Calculated properties

Formula	Space group	Case	Functional	Calculated band-gap energy [eV]
La₆SbTe₃S₂	C2/m	(0 1 0) surface plane, d_slab = 13.0 Å	HSE	0.00